| Compound | Space group | Case | Theory | Result |
|---|---|---|---|---|
| Ca4ZrPt2Ag2 | I4/mmm | wavelength: 633, thickness: 10 | PBEsol | color coordinate b* 10; chroma 11; planar-surface α_s 36 %; daylight transmittance at a film thickness of 10 nm 47 %; spectral bandwidth of optical hyperbolicity 0.00 eV; difference in reflectivity between polarization directions at a wavelength of 633 nm 11 points |
| YNiSi | I41md | wavelength: 633, thickness: 10 | PBEsol | color coordinate b* 21; chroma 22; planar-surface α_s 40 %; daylight transmittance at a film thickness of 10 nm 41 %; spectral bandwidth of optical hyperbolicity 0.00 eV; difference in reflectivity between polarization directions at a wavelength of 633 nm 18 points |
| HfCo3B2 | No. 191 | wavelength: 633, thickness: 10 | PBEsol | color coordinate b* 3; chroma 3; planar-surface α_s 37 %; daylight transmittance at a film thickness of 10 nm 22 %; spectral bandwidth of optical hyperbolicity 0.00 eV; difference in reflectivity between polarization directions at a wavelength of 633 nm 3 points |
| lutetium dodecaboride | No. 225 | wavelength: 633, thickness: 10 | r2SCAN | color coordinate b* -6; chroma 6; planar-surface α_s 51 %; VLT of a 10 nm film 47 %; spectral bandwidth of optical hyperbolicity 0.00 eV |
| MgAuAl | No. 216 | wavelength: 633, thickness: 10 | PBE | color coordinate b* 46; chroma 47; planar-surface α_s 22 %; VLT of a 10 nm film 57 %; spectral bandwidth of optical hyperbolicity 0.00 eV |
| BeZr3N4 | No. 160 | wavelength: 633, thickness: 10 | r2SCAN | color coordinate b* 45; chroma 45; planar-surface α_s 44 %; daylight transmittance at a film thickness of 10 nm 54 %; spectral bandwidth of optical hyperbolicity 1.05 eV; difference in reflectivity between polarization directions at a wavelength of 633 nm 17 points |
| LiZnGe | No. 129 | wavelength: 633, thickness: 10 | PBEsol | color coordinate b* -9; chroma 20; planar-surface α_s 40 %; VLT of a 10 nm film 43 %; spectral bandwidth of optical hyperbolicity 0.00 eV |
| Y2CdH2 | No. 139 | wavelength: 633, thickness: 10 | r2SCAN | color coordinate b* -5; chroma 5; planar-surface α_s 53 %; VLT of a 10 nm film 33 %; spectral bandwidth of optical hyperbolicity 0.00 eV |
| CuZn | P213 | wavelength: 633, thickness: 10 | PBEsol | color coordinate b* -3; chroma 4; planar-surface α_s 23 %; daylight transmittance at a film thickness of 10 nm 21 %; spectral bandwidth of optical hyperbolicity 0.00 eV; difference in reflectivity between polarization directions at a wavelength of 633 nm 0 points |
| ZnHf2N3 | No. 160 | wavelength: 633, thickness: 10 | PBEsol | color coordinate b* 2; chroma 11; planar-surface α_s 58 %; daylight transmittance at a film thickness of 10 nm 35 %; spectral bandwidth of optical hyperbolicity 0.88 eV; difference in reflectivity between polarization directions at a wavelength of 633 nm 26 points |
| BaTl2Bi | No. 225 | wavelength: 300, thickness: 10 | PBEsol | color coordinate b* -3; chroma 4; planar-surface α_s 36 %; daylight transmittance at a film thickness of 10 nm 17 %; spectral bandwidth of optical hyperbolicity 0.00 eV; difference in reflectivity between polarization directions at a wavelength of 300 nm 0 points |
| NaGa4 | I4/mmm | wavelength: 221, thickness: 10 | r2SCAN | color coordinate b* -2; chroma 2; planar-surface α_s 38 %; daylight transmittance at a film thickness of 10 nm 19 %; spectral bandwidth of optical hyperbolicity 0.06 eV; difference in reflectivity between polarization directions at a wavelength of 221 nm 5 points |